B2 potassium hydride, +2.4% equibiaxial strain in (001), other strain components zero by LDA -> lowest zone-centre optic mode frequency (negative when imaginary) 435.2 cm^-1, orientationally averaged electronic relative permittivity εr,∞ 3.364, direction-averaged n(0) 1.834, extraordinary minus ordinary refractive index -0.009; vs experimental value: unstrained KH (cubic, Fm-3m): refractive index 1.453 (at 589 nm)
rhombohedral LiLaSTe [R3̄m, No. 166], +0.75% biaxial strain parallel to (101̄0) by r2SCAN -> lowest zone-centre optic mode frequency (negative when imaginary) 52.93 cm^-1